Simulation summary

According to RPBE//rev-vdW-DF2, the surface reaction *HF → *F + *H on the Mo(110) surface already carrying 10.7 fluorine atoms per nm² (1.12 nm² of surface per periodic cell) (remark: the layer has a lower arrangement that the search missed; the layer rearranges into a higher form than its reference, and a lower one may exist) has a transition-state energy relative to that on the clean surface, both referenced to the gas phase of 0.29 eV.
At the r2SCAN+rVV10//rev-vdW-DF2 level, atomic fluorine adsorbed on iridium (211) with CO preadsorbed at 7.3 per nm² (1.09 nm² of surface per periodic cell) (remark: the same calculation in rev-vdW-DF2 missed its lab check on clean surfaces; the layer rearranges into a lower form than its reference) shows an adsorbate binding energy (negative = attractive) of -3.73 eV and a ΔΔE_ads vs. clean surface (positive = weaker binding) of 0.46 eV.
According to ωB97X-D3(BJ), the transition state of the gas-phase silylation Ni(CH2CHCH2)Cp + Si2H6 → Ni(SiH3)Cp + SiH3CH2CHCH2 (singlet pathway) has an imaginary frequency ν‡ (absolute value) of 158 cm⁻¹, a bond length d_Ni–Si of the additional bond between the two reacting species of 2.35 Å, a Mayer bond order of the additional Ni–Si bond between the two reactants of 0.44, a bond length d_C–Si of the additional bond between the two reacting species of 2.86 Å, a Mayer bond order of the additional C–Si bond between the two reactants of 0.15 and a net Hirshfeld charge on the first reactant moiety of 0.07 e.
At the HSE06+rVV10 on r2SCAN+rVV10 geometries level, one Mo atom on a suspended 1H-MoS2 monolayer having a single upper-face S vacancy, with 6% biaxial tensile strain (remark: not checked against measurements; a trap on the path costs more to leave; assumes that the spin changes freely; leaving the opening costs more) shows an activation energy for passing through the sheet from above, starting from the landing site of 0.09 eV and a crossing barrier from the lower face to the upper face, with the landed adatom as initial state of 0.88 eV.
According to r2SCAN+rVV10//PBE0-D3(BJ), the gas-phase reaction RuOF → RuF + O (remark: not checked against measurements; a ground state's spin is unsure; spin-orbit coupling is treated only roughly) has a reaction enthalpy at 298 K of 540.9 kJ/mol.
According to RPBE + defect scattering theory, off-center C_Al in Al3Ru2 in I4/mmm (Wyckoff position 2a of Al) (remark: not checked against measurements) has a Tr(Δρ_0)/(3c) (c → 0) of 33.3 μΩ cm per at.%.
At the PBEsol on rescaled r2SCAN geometries level, an extra F atom in amorphous W2N (in one cell, at the most stable site, with nearby atoms W 2.15, W 2.19, W 2.37 Å away, without zero-point energy) (remark: not checked against measurements; the glass itself settled at a site, which makes this unsure; a learned potential made the glass) shows an energy of solution per solute atom at the most favorable site with respect to gas-phase F2 of -2.74 eV.
According to DFT-r2SCAN, ZrO2:Y (Pca2₁, 6.25% cation-site substitution, 1.56% of O sites vacant for charge balance) (film orientation (111), biaxial strain -3%, one Zr30Y2O63 SQS, switching path: uniform, via tetragonal) (remark: the same calculation in r2SCAN+rVV10 missed its lab check; real films switch at far lower fields) has an E_c,int from the path's maximum slope, forward direction of 7.8 MV/cm and a backward-switching intrinsic E_c, from the steepest gradient of the energy–polarization path of 6.1 MV/cm.
At the r2SCAN-D4//ωB97X-D3(BJ) level, the gas-phase dissociative electron attachment e⁻ + SiMe3(CF3) → SiMe2(CF3) + CH3⁻ (remark: not checked against measurements) shows a thermodynamic energy threshold E_thr at 0 K of 3.82 eV.
At the HSE06 ΔSCF on r2SCAN geometries level, a Ga atom (with a share of the trapped electrons; neighbours O at 1.90, 1.92 and 1.94 Å; nearest metal Ga at 2.42 Å; 1.83 Å from the defect) at an O vacancy (charge 0; the missing O was bonded to 4 Ga; nearest metals Ga at 1.8 Å, Ga at 2.1 Å, Ga at 2.3 Å, Ga at 2.3 Å and Ga at 3.2 Å) in amorphous In-Ga oxide (In:Ga = 1:2) (remark: not checked against measurements; a learned potential made the glass) shows a core-electron binding energy shift ΔCEBE of Ga 2p from the Ga mean in the defect-free film of -0.11 eV.
At the r2SCAN+rVV10 level, a freestanding (101)-oriented tetragonal ZrO2 (P42/nmc) thin film with a thickness of 5 cation layers (orientation given for a 3.6 × 3.6 × 5.2 Å bulk cell, each surface carrying 5 adsorbed H2O per 45 Å²) (remark: not checked against measurements; some molecules are loosely bound and turn easily; sensitive to the arrangement of H) shows a mean bond length in cation plane 1 from the higher-E_vac surface of 2.131 Å, a mean bond length in cation plane 2 from the higher-E_vac surface of 2.153 Å, a mean bond length in cation plane 3 from the higher-E_vac surface of 2.153 Å, a mean bond length in cation plane 4 from the higher-E_vac surface of 2.152 Å and a mean bond length in cation plane 5 from the higher-E_vac surface of 2.132 Å.
At the transition-state theory on optB88-vdW//r2SCAN+rVV10 level, the reaction CoCp2 → C10H9Co* + H* (by C-H scission; CoCp2 = bis(cyclopentadienyl)cobalt) at a full inhibitor layer of acetylacetone (enol) (bound by Hacac → C5H7O2* + ½ H2; 2.7 per nm²), less one molecule per cell, on bare Cu(111) (1.48 nm² cell, gas at 10 Pa) (remark: not checked against measurements; assumes that the H is carried off; the inhibitors move aside, over an unknown barrier; with estimated vibrations) shows a log10 of the net rate per site in s⁻¹ at 150 °C, for this reaction in the absence of competing ones of -2.8, a log10 of the net rate per site in s⁻¹ at 250 °C, for this reaction in the absence of competing ones of -1.5 and a log10 of the net rate per site in s⁻¹ at 350 °C, for this reaction in the absence of competing ones of -1.4.
According to HSE06 (partly with r2SCAN force constants) + T-matrix and Boltzmann transport, the point defect Te(C) in diamond (carbon) (+2 charge state, excluding phonon scattering by free carriers) (remark: the same calculation in r2SCAN missed its lab check on dopants that give free carriers; from a small supercell, whose images affect the defect strongly) has a lattice thermal conductivity κ_L (300 K, 1e17 defects/cm³) of 2570 W/(m K), a lattice thermal conductivity κ_L (300 K, 1e18 defects/cm³) of 2350 W/(m K), a k_L (300 K, defect conc. 1e19 cm⁻³) of 1550 W/(m K) and a phonon thermal conductivity at 300 K and a defect density of 1 × 10²⁰ cm⁻³ of 498 W/(m K).
According to r2SCAN+rVV10, Ir_2/α-cristobalite SiO2(101), F coverage 4.9 per nm² (without surface reaction) (remark: this method missed its lab check; rests on an intact structure that is metastable against reacting with the surface) has an energy of the heaped or upright form less the flat-lying form of 0.21 eV.
According to DFT-r2SCAN, the V_Al–F complex in TiAl (titanium aluminide) in P4/mmm (F at a site neighboring 4 Ti) (remark: run without spin, though r2SCAN would give the crystal moments; rough, from a coarse k-mesh) has a relaxation volume of -0.4 Å3.
According to PBE0-D3(BJ)//ωB97X-D3(BJ), the gas-phase dissociative electron attachment e⁻ + Hf(NMe2) → Hf + NMe2⁻ (remark: not checked against measurements; an atom's spin-orbit lowering may be too small) has a thermodynamic energy threshold E_thr at 0 K of 3.48 eV.
At the ωB97M-V//ωB97X-D3(BJ) level, gaseous SiHMe2 (name: hydridodimethylsilicon) shows an EA (adiabatic) of 1.00 eV.
At the DFT-r2SCAN level, (Ca, Si)-codoped w-GaN with Ca on 12.5% and Si on 12.5% of cation sites (zero pressure, one Ga36Ca6Si6N48 SQS) (remark: not checked against measurements) shows a static dielectric constant perpendicular to c at fixed strain of 10.56 and an ε_∥(0) for E ∥ c at fixed strain of 11.20.
At the r2SCAN+rVV10 level, rocksalt MgO with 2 Mg replaced by Be in a supercell of 16 formula units ((001)-oriented film, -1% biaxial epitaxial strain, one SQS supercell, P1 symmetry, a_pc ≤ b_pc) (remark: not checked against measurements) shows a lattice parameter a of 4.122 Å, a lattice parameter b of 4.137 Å, a lattice constant c of 4.190 Å, a cell volume divided by the number of formula units of 17.86 Å3 and a largest departure of a unit-cell angle from 90° of 0.6 °.
According to r2SCAN+rVV10, BaTiO3 crystallized in a perovskite lattice (Cm-symmetry film with -1% equibiaxial strain in the (001) plane) (remark: not checked against measurements; functionals give different space groups) has a mean bond distance around Ba of 2.824 Å, a shortest Ba–X bond (X = any bonded atom) of 2.771 Å, an effective coordination number of Ba of 11.9, a maximum Ba displacement from the ideal position of 0.10 Å, a mean bond distance around Ti of 1.952 Å and a shortest Ti–X bond (X = any bonded atom) of 1.844 Å.
According to r2SCAN+rVV10, the reaction Al* + 3 F* + PMe3(g) → Al vacancy + AlF3(PMe3)(g) at a top Al atom (originally bonded to 3 O and 3 F) on fluorinated α-Al2O3(0001), with 15.3 F per nm² (1.37 nm² cell) (remark: not checked against measurements) has a ΔE_overall per atom removed of 3.18 eV.
According to r2SCAN+rVV10, the reaction N-H* + HfCp(NMe2)3 → N-Hf(NMe2)3* + CpH (HfCp(NMe2)3 = (cyclopentadienyl)tris(dimethylamido)hafnium) on AlN(0001), with NH2 on three in four of the top Al atoms and NH3 on the rest (1.00 nm² cell) (remark: the polar slab has an unscreened field) has a Bader net atomic charge of the reacting Hf at the saddle point of 2.39 e.
According to rev-vdW-DF2, the reaction CH2NH* → CH2* + NH* on Si/Ti-terminated C54-TiSi2(131) (axes a < b < c) has a length of the breaking C-N bond in the transition state of 2.11 Å, an imaginary frequency of the transition state (magnitude, rigid slab) of 312 cm⁻¹, a net Bader charge of the adsorbate at the transition state of -1.47 e and a ΔZPE‡ (forward) of -0.15 eV.
At the r2SCAN+rVV10//rev-vdW-DF2 level, SiI3OH/MoSi2(10-11) (hexagonal phase, Si termination) (remark: the same calculation in rev-vdW-DF2 missed its lab check) shows an adsorbate binding energy (negative = attractive) of -0.83 eV and an energy of formation from H2O(g), SiH4(g), HI(g) and H2(g) of -3.79 eV.
At the rev-vdW-DF2 level, Al(CH3)3 adsorbed on the bare Pt(111) surface (molecularly adsorbed at 0.94 per nm²) (remark: at best metastable, as a reacted form is lower in r2SCAN+rVV10) shows a length of the shortest adsorbate-to-surface C-Pt bond of 2.10 Å.
According to r2SCAN+rVV10, one He atom in InGaZnO4 in the amorphous state (at rest in the lowest-energy site of one cell, centered 2.2 Å from the nearest atom of the pristine glass, shortest contact He–O 2.32 Å) (remark: a learned potential made the glass) has a He Bader charge of -0.04 e, a max. atomic displ. (host atoms) of 0.13 Å and a glass strain energy of 0.04 eV.
According to rev-vdW-DF2, the reaction cyclo[C(CH2CH3)(SiCl3)CHCHCHCH]* → (EtCp)* + SiCl3* on Ni/Si-terminated NiSi(010) (axes b < a < c) (remark: this method missed its lab check; the barrier may be too low, as DFT didn't follow the whole path) has an activation energy (E_a) relative to the adsorbed reactant state of 1.87 eV and an apparent activation energy relative to the gas-phase reactant of -0.26 eV.
According to optB88-vdW//rev-vdW-DF2, SiF3I adsorbed on Si-terminated NbSi2(10-12) (remark: the same calculation in rev-vdW-DF2 missed its lab check on binding energies) has a free energy of adsorption with harmonic vibrational contributions at 200 °C and 10 Pa of 0.82 eV, a free energy of adsorption with harmonic vibrational contributions at 300 °C and 10 Pa of 1.06 eV and a free energy of adsorption with harmonic vibrational contributions at 400 °C and 10 Pa of 1.29 eV.
According to ωB97X-D3(BJ), an intermediate species in the vapor-phase ligand exchange of RuCl2(CO)3 with BH3 producing RuHCl(CO)3 and BH2Cl (spin singlet, original and newly formed bonds coexisting) has an entropy change from the isolated reactants at 298 K and 1 bar of -156.1 J/(mol K), a bond length d_Ru–B of the additional bond between the two reacting species of 2.46 Å, a Mayer bond order of the additional Ru–B bond between the two reactants of 0.22 and a net Hirshfeld charge on the first reactant moiety of 0.19 e.
At the TASK level, O vacancy near the amorphous Al2O3/amorphous InGa3Zn2O8 interface (1.2 Å from interface 1 in a-Al2O3, coordinated by 2 Al and 1 Ga) (remark: one site in one model; one charge is only metastable; a nearby site is lower; a lower state of another sort isn't counted; includes a wider rearrangement of the stack; not converged with the cell's size; a lower structure may be missing; the same calculation in HSE06 missed its lab check) shows an E_t − E_v (+2/+1), a-InGa3Zn2O8 of 2.73 eV.
At the r2SCAN+rVV10 level, one Ag atom on free-standing monolayer GaS with one S vacancy in the upper face (where it lands from above, in a periodic sheet of 63 atoms) shows a highest occupied molecular orbital (HOMO) energy with respect to the vacuum on the atom's side of the sheet of -4.48 eV and an E_LUMO − E_vac (atom side) of -3.94 eV.
According to DFT-HSE06, interstitial Ni in wurtzite GaN in P63mc (charge +2, spin 1, about C3v symmetry, nucleus: Ni with 6 N at 2.08 to 2.33 Å and 6 Ga at 2.29 to 2.63 Å, part of the defect and with the most spin) (remark: transition-metal guests' couplings missed their lab check; the orbital term is left out, and may be large) has a b(⁶¹Ni) (A∥ = a_iso + 2b) of 3.72 MHz.